First-principles data

HfTiS4 (P2/m), holes | HSE06+SOC | maximum PF/τ at 300 K 15 ×10¹⁰ W/(m K² s) | maximum PF/τ at 600 K 38 ×10¹⁰ W/(m K² s) | maximum PF/τ at 900 K 67 ×10¹⁰ W/(m K² s)
CaMg2Al2N4 (Cm) | r²SCAN | phonon cut-off frequency ν_max 836 cm-1 | zone-center wavenumber νLO of the highest longitudinal mode 836 cm-1 | mean vibrational frequency 428 cm-1 | equivalent Debye temperature for the first phonon frequency moment 822 K | largest frequency gap in the phonon band structure 0 cm-1 | zero-point energy correction 79.7 meV/atom
zinc antimonate (P4_2/mnm) | r²SCAN | per-axis rms displacement of Zn atoms from equilibrium at 298 K 0.074 Å | per-axis rms displacement of Sb atoms from equilibrium at 298 K 0.052 Å | per-axis rms displacement of O atoms from equilibrium at 298 K 0.074 Å
tristrontium dinitride (R-3), temperature: 300 K | r²SCAN | phonon thermal conductivity along the a axis 3.7 W/m-K | lattice thermal conductivity along the b axis 3.7 W/m-K | κph ∥ c 2.2 W/m-K
ordered Mg0.5Cd0.5Te (P3m1) | r2SCAN and r2SCAN+rVV10 | refractive index for light polarized perpendicular to the c axis 2.454 | refractive index nc (E ∥ c) 2.451
rubidium difluorophosphate (Pnma), free holes | r2SCAN+SOC (remark: The holes are so heavy that they may hop rather than move in bands, which the calculation assumes) | maximum PF/τ at 300 K 5.5 ×10¹⁰ W/(m K² s) | maximum PF/τ at 600 K 4.1 ×10¹⁰ W/(m K² s) | maximum PF/τ at 900 K 3.2 ×10¹⁰ W/(m K² s)
SrCu2GeSe4 (Ama2), electrons | HSE06+SOC | 600 K Seebeck coefficient when doped to 1e+18 carriers per cubic centimeter -583 μV/K | 600 K Seebeck coefficient when doped to 1e+19 carriers per cubic centimeter -386 μV/K | 600 K Seebeck coefficient when doped to 1e+20 carriers per cubic centimeter -200 μV/K | 600 K Seebeck coefficient when doped to 1e+21 carriers per cubic centimeter -58 μV/K
As2Te5 (C2/m), holes | HSE06+SOC | 900 K Seebeck coefficient when doped to 1e+18 carriers per cubic centimeter -14 μV/K | 900 K Seebeck coefficient when doped to 1e+19 carriers per cubic centimeter -6 μV/K | 900 K Seebeck coefficient when doped to 1e+20 carriers per cubic centimeter 62 μV/K | 900 K Seebeck coefficient when doped to 1e+21 carriers per cubic centimeter 77 μV/K
Cs2LiO4V (Cmc2_1), free holes | r2SCAN+SOC (remark: The holes are so heavy that they may hop rather than move in bands, which the calculation assumes) | 600 K Seebeck coefficient when doped to 1e+18 carriers per cubic centimeter 826 μV/K | 600 K Seebeck coefficient when doped to 1e+19 carriers per cubic centimeter 627 μV/K | 600 K Seebeck coefficient when doped to 1e+20 carriers per cubic centimeter 429 μV/K | 600 K Seebeck coefficient when doped to 1e+21 carriers per cubic centimeter 230 μV/K
CuFO3Ta (P-1) | r2SCAN and HSE06 | position of the strongest infrared absorption band 571 cm-1 | intensity of the strongest IR band 1293 km/mol | summed IR intensity ΣI_IR 5115 km/mol | largest ωLO among the polar modes 1029 cm-1
sinoite (disilicon dinitride oxide), temperature: 600 K | r²SCAN | median free path of the heat carriers 75 nm | median speed of heat-carrying phonons 5.4 km/s | thermal-conductivity-weighted median phonon lifetime 12 ps
Cu2MgS2Se2Si (Fmm2), temperature: 600 K | r²SCAN | lattice contribution to the thermal conductivity along a within one grain of size 100 nm 2.1 W/m-K | b-axis lattice thermal conductivity of a single 100 nm grain 1.5 W/m-K | c-axis lattice thermal conductivity of a single 100 nm grain 1.3 W/m-K